Simulation summary

Compound; Symmetry; System; Method; Density of states within about 0.2 eV of the Fermi energy [states/eV per atom]
La4Al2O; I4/mmm; on the lattice of La4In2O; mBEEF; 0.518
GeNbW; P4/nmm; -; mBEEF; 0.627